amorphous GeSe, reaction Ge-Ge + H2 → Ge-H + H-Ge of one molecule with one Ge-Ge bond, at one 2.55 Å bond picked as typical, with the attacked Ge bonded to 2 Se and 2 Ge, and the leaving Ge to 3 Se and 1 Ge at angles of 105°, 115° and 132° to the bond, with the molecule beside it, before it reacts by r²SCAN+rVV10 (remark: a learned potential made the glass) => net Bader charge of the germanium atom under attack 0.55 e, q_Bader(leaving Ge) 0.76 e, partial charge (Bader) on the attacking H of the molecule -0.01 e, Bader charge of the transferred hydrogen -0.04 e